Simulation summary

* zinc-blende InP (F-43m), O on P's site next to a vacancy of In, in its lowest form at each charge: HSE06 relaxation volume of the defect with charge -2, electron chemical potential at the VBM -32.4 Å³, relaxation volume of the defect with charge -2, electron chemical potential at the CBM -60.8 Å³, strain derivative of the defect formation energy, dE_f/dε, for biaxial tension in the (001) plane, q = -2, E_F at the VBM 130 meV/%, strain sensitivity of the defect formation energy under [110] uniaxial tensile stress, signed minimum over orientations (q = -2, Fermi level at VBM) 40 meV/%, max ∂E_form/∂ε for [110] uniaxial stress, tension positive, maximum taken over orientations, charge state q = -2, ε_F = VBM 89 meV/%